{"formula": "amorphous Ga-Zn oxide (Ga:Zn = 2:1)", "case": "O atom (bonded to 1 Ga and 2 Zn; 3.81 Å from the defect) at interstitial H (charge -1; as a hydroxyl; nearest metals Ga at 2.4 Å, Zn at 2.5 Å, Zn at 2.6 Å, Zn at 2.6 Å and Ga at 2.7 Å)", "xc": "HSE06 on r2SCAN geometries", "remark": "such values missed their lab check; a learned potential made the glass; metals trap two of the electrons; includes a lasting rearrangement of the glass", "¹⁷O quadrupole coupling constant (C_Q) [MHz]": 5.18}
{"formula": "scission by aqueous HF₂⁻ of the Ti–N bond in a Ti(OH)₃-NH₂ cluster modeling the oxidized surface of titanium nitride", "case": "3 additional explicit waters, etchant concentration 1 mol/L, via initial coordination of the entering group to the metal", "xc": "ωB97M-V/SMD//B3LYP-D4", "remark": "this method missed its lab check; includes the metal's uptake of water; the metal may hold too few waters", "electronic energy ΔE of the prereaction complex referenced to the free reactants [kJ mol⁻¹]": -89.7}
{"formula": "amorphous indium-gallium oxide (2:1 In:Ga)", "case": "O atom (bonded to 2 In and 2 Ga; 2.72 Å from the defect) at an O vacancy (charge 0; the missing O was bonded to 2 In and 2 Ga; nearest metals Ga at 1.6 Å, In at 2.1 Å, Ga at 2.2 Å, In at 2.4 Å and Ga at 3.4 Å)", "xc": "r2SCAN", "remark": "such values missed their lab check; a learned potential made the glass; the structure isn't a minimum in HSE06", "¹⁷O quadrupole coupling constant (C_Q) [MHz]": 4.57, "electric-field-gradient (EFG) asymmetry η": 0.84}
{"formula": "encounter complex of SiH₂I₂ and SiHCl preceding the gas-phase insertion that yields SiH₂ClSiHI₂", "case": "2S+1 = 1", "xc": "ωB97X-D3(BJ)", "entropy relative to the separated reactants at 298 K and 1 bar [J/(mol K)]": -153.0, "r_I–Si (extra reactant–reactant bond) [Å]": 2.82, "bond order (Mayer) of the additional I···Si bonding interaction between the reactants": 0.48, "net Hirshfeld charge on the first reactant moiety [e]": 0.21}
{"formula": "pristine (0001) facet of α-phase Al₂O₃", "case": "Ti atom (bonded to 4 O, and to 3 O of the surface) of intact adsorbed Ti(OMe)4, surface concentration Γ = 0.73 nm⁻²", "xc": "HSE06 ΔSCF on r2SCAN+rVV10 geometries", "remark": "its lab check passed, but had no case like this; its calibration, in a metal, may not carry over; less sure, as electrons probably drifted into a level that the hole pulls down; less sure for a transition metal in a compound", "Ti 2p3/2 BE (vs. E_vac of the adsorbate-free surface, one-point calibration to experiment) [eV]": 463.80}
{"formula": "reaction cyclo[CCCH2CCHCHCHCH]* → CH2CCHCHCHCHCC* on Al/Cu-terminated θ-CuAl2(101)", "xc": "RPBE//rev-vdW-DF2", "remark": "not checked against measurements", "reaction energy for separately adsorbed reactants and products [eV]": 0.42}
{"formula": "the aqueous equilibrium [Fe(C2H8N2)(H2O)4]²⁺ ⇌ [Fe(C2H8N2)(OH)(H2O)3]⁺ + H⁺", "case": "ligand, in any protonation state: ethylenediamine", "xc": "ωB97M-V/SMD//B3LYP-D4 with no outer waters and a literature proton hydration energy", "remark": "this method missed its lab check; the method's mean absolute error on like measurements is 4.1 log units", "acidity constant pK_a at 25 °C": 8.6, "standard Gibbs energy of reaction (Δ_rG°) at 25 °C [kJ mol⁻¹]": 49.0}
{"formula": "the reactant complex of the gas-phase protolysis RhCl3 + (CH3)3CNH2 → Rh((CH3)3CNH)Cl2 + HCl", "case": "singlet", "xc": "ωB97X-D3(BJ)", "Rh–Cl distance (bond broken in the reaction) [Å]": 2.30, "Mayer bond order (MBO) of the Rh–Cl bond cleaved during the reaction": 0.86, "H–N distance (bond broken in the reaction) [Å]": 1.02, "Mayer bond order (MBO) of the H–N bond cleaved during the reaction": 0.91, "Rh–N distance (bond formed in the reaction) [Å]": 1.95, "Mayer bond order (MBO) of the Rh–N bond created during the reaction": 0.80}
{"formula": "alpha-tin monoxide", "case": "Hf dopant on a Sn site (Hf_{Sn})", "xc": "DD-RSH-CAM", "remark": "an unsure finite-size correction; spin-orbit coupling matters here, and is left out; a charge may not be stable; less sure for a partly filled d or f shell; the host's gap may be too wide; this method missed its lab check", "ε(+2/+1) − E_v [eV]": 0.23, "E_c − ε(+2/+1) [eV]": 0.33}
{"formula": "amorphous indium gallium zinc oxide with an atomic ratio of In:Ga:Zn = 3:2:1", "case": "O atom (bonded to 2 In and 2 Ga; 3.62 Å from the defect) at an O vacancy (charge +2; the missing O was bonded to 3 In and 1 Zn; nearest metals In at 2.3 Å, In at 2.3 Å, Zn at 2.5 Å, In at 2.5 Å and Ga at 3.4 Å)", "xc": "LAK on r2SCAN geometries", "remark": "such values missed their lab check; a learned potential made the glass; includes a lasting rearrangement of the glass", "¹⁷O quadrupole coupling constant (C_Q) [MHz]": -1.56}
{"formula": "InAl₃As₄", "sg": "No. 215", "case": "B dopant on an In site (B_{In}), atomically ordered alloy, each species in equilibrium with its pure elemental phase", "xc": "r2SCAN with HSE06 band edges", "remark": "not checked against measurements", "defect formation energy E^f for a mid-gap Fermi level [eV]": 1.77, "stable charge state q at midgap E_F [e]": 0.00}
{"formula": "rhombohedral lanthanum aluminate", "sg": "No. 167", "case": "Ti dopant on an Al site (Ti_{Al}), lowest-energy configuration for each charge state", "xc": "HSE06", "remark": "rough, as the host's stress is far from linear; the supercell may bias an open shell's anisotropy; not checked against measurements", "formation energy relative to the unstrained crystal at -1.5% hydrostatic volume strain, defect charge 0 [meV]": 169, "formation energy relative to the unstrained crystal at +1.5% hydrostatic volume strain, defect charge 0 [meV]": -162, "E_form(ε_biax = +2%) − E_form(ε_biax = 0), (001) plane, q = 0 [meV]": -446, "change in defect formation energy at -1% strain under uniaxial stress along [100] for charge state 0, most favorable orientation [meV]": 26, "change in defect formation energy at +1% strain under uniaxial stress along [100] for charge state 0, most favorable orientation [meV]": -48}